Calculated properties

MoS2, ultrathin sheet, uniaxially strained by +1% along a shortest lattice vector, transverse dimensions unchanged by DFT-PBE => energy relative to the unstrained cell 1.038 meV/atom, uniaxial stress, positive in tension 1.272 N/m
GeSe2, ultrathin sheet, under an in-plane biaxial strain of +3.2% by PBE+D3(BJ) => energy relative to the unstrained cell 20.40 meV/atom, mean in-plane stress, positive in tension 2.607 N/m
ice VIII (H2O) [I41/amd, tetragonal], -0.5% biaxial strain parallel to (001) by revPBE+D3 => energy relative to the unstrained cell 0.068 meV/atom, mean in-plane stress, positive in tension -0.392 GPa
Li3LaBi2 [P-3m1, trigonal], +1% biaxial strain parallel to (0001) by r²SCAN+D3(BJ)-ATM => energy relative to the unstrained cell 1.394 meV/atom, mean in-plane stress, positive in tension 0.912 GPa